Computed values

reaction Ir(hfac)(CO)2* → Ir(CO)2* + hfac* on Ir(211) precovered with 7.7 O per nm², 1.82 nm² cell, hfac: hexafluoroacetylacetonate by rev-vdW-DF2 (remark: this method missed its lab check on clean surfaces' barriers) -> activation barrier from the adsorbed reactant 0.98 eV, energy of the transition state relative to the gas-phase reactant -0.42 eV
SiH4* dissociation into SiH3* and H* on the Si-terminated (112) surface of tetragonal WSi2 with 14.5 preadsorbed O atoms per nm², 1.24 nm² cell by optB88-vdW//rev-vdW-DF2 (remark: the same calculation in rev-vdW-DF2 missed its lab check on clean surfaces' barriers; the surface itself rearranges; the layer has a lower arrangement that the search missed; the barrier may be too high, as the path starts above the reactants' lowest state; the layer rearranges into a higher form than its reference, and a lower one may exist; may include a further rebuilding of the surface) -> activation barrier from the adsorbed reactant 2.37 eV
the reaction SiH2F2* → SiH2F* + F* on Si-terminated ZrSi2(021) (axes c < a < b) by r²SCAN+rVV10//rev-vdW-DF2 (remark: the same calculation in rev-vdW-DF2 missed its lab check; DFT didn't follow the whole path) -> activation barrier from the adsorbed reactant 0.33 eV, energy of the transition state relative to the gas-phase reactant -0.04 eV
the reaction Sc(Cp)* → Sc(cyclo[CCHCHCHCH])* + H* on Al/Sc-terminated Al3Sc(111) precovered with 6.9 Sc per nm², 1.16 nm² cell by RPBE//rev-vdW-DF2 (remark: the program warned about an electronic state) -> activation barrier from the adsorbed reactant 0.92 eV, reverse activation barrier from the separately adsorbed products 1.36 eV
reaction Hf(MeCp)* → Hf* + (MeCp)* on Si-terminated HfSi(210) (axes b < c < a) by optB88-vdW//rev-vdW-DF2 (remark: the same calculation in rev-vdW-DF2 missed its lab check; a much lower path may exist) -> activation barrier from the adsorbed reactant 1.93 eV
reaction Ru(PhEt)(chd)* → Ru(PhEt)* + chd* on Ru(10-11), PhEt: ethylbenzene, chd: 1,3-cyclohexadiene by r²SCAN+rVV10//rev-vdW-DF2 (remark: the same calculation in rev-vdW-DF2 missed its lab check; an adsorbed state has a lower form, perhaps behind a barrier; only an estimate, as no saddle converged) -> activation barrier from the adsorbed reactant 2.22 eV
CH3CCH2(a) → CH2CCH2(a) + H(a) on HfN(100)-Hf/N by r²SCAN+rVV10//rev-vdW-DF2 (remark: the same calculation in rev-vdW-DF2 missed its lab check) -> activation barrier from the adsorbed reactant 0.77 eV
the reaction H2O* → OH* + H* on Mo(110) precovered with 4.5 N(CH3)2 per nm², 1.12 nm² cell by RPBE//rev-vdW-DF2 (remark: the layer rearranges into a higher form than its reference, and a lower one may exist; the reactant is unbound in this method, so this means little) -> activation barrier from the adsorbed reactant 0.61 eV
the reaction CH3CCH2* → CH2CCH2* + H* on Al-terminated NiAl(100) by RPBE//rev-vdW-DF2 -> activation barrier from the adsorbed reactant 1.04 eV
reaction Al(dmap)(CH3)* → Al(dmap)* + CH3* on Al-terminated Ni2Al3(10-11), dmap: 1-dimethylamino-2-propoxide by rev-vdW-DF2 (remark: this method missed its lab check) -> activation barrier from the adsorbed reactant 0.72 eV
the reaction Al(N(CH3)2)2(acac)* → Al(N(CH3)2)(acac)* + N(CH3)2* on Al/Cu-terminated θ-CuAl2(101), acac: acetylacetonate by rev-vdW-DF2 (remark: this method missed its lab check) -> activation barrier from the adsorbed reactant 0.16 eV, energy of the transition state relative to the gas-phase reactant -1.99 eV
conversion of surface-bound SiI3N(C(CH3)(NCH(CH3)2))(CH(CH3)2) to surface-bound SiI2N(C(CH3)(NCH(CH3)2))(CH(CH3)2) plus one iodine adatom on the cobalt/silicon-terminated (110) face of CoSi2 by rev-vdW-DF2 (remark: this method missed its lab check; a lower, chelated state may have been missed; further bonds break past the saddle) -> activation barrier from the adsorbed reactant 0.31 eV